Simulation summary

[a mean-field microkinetic model on RPBE//rev-vdW-DF2 (worse than guessing on published processes)] thermal-mode ALD Ru on Ru(0001) (precursor: Ru(PF3)5, co-reactant: O2), doses: 10 Pa for 2 s then 100 Pa for 10 s, with 5 s purges (remark: this model missed its lab check; no growth of Ru, with solid RuO2 favoured; that may be false, as this functional puts deposition too far uphill): net Ru growth per cycle (100 °C) = 0.00 atoms/nm², net Ru growth per cycle (200 °C) = 0.00 atoms/nm², net Ru growth per cycle (300 °C) = 0.00 atoms/nm²